First-principles data

compound  space group  case  functional  result
TiSnTaS6  Cm, #8  sheet, 1 layer  r²SCAN+D3(BJ)  mean distance to the nearest neighbour 2.452 Å; height between the outermost atoms 2.915 Å; lattice constant a 3.482 Å; lattice constant b 18.55 Å
gamma2-Mn5Al8  R3m, #160  Pd_Mn center (next to 6 Al and 6 Mn), 1 in 10  HSE06  density of states within about 0.4 eV of the Fermi level 0.352 states/eV per atom; spin polarisation near the Fermi level -16.32 %; net spin moment of the cell 33.23 μB; largest spin moment on one atom 4.003 μB
CoPt(11-20) slab  R3m, #160  4.0 Å film  r²SCAN  net moment 1.3 μB per atom
Co3CuNi  Cm, #8  -  HSE12s  computed band gap 0.0 eV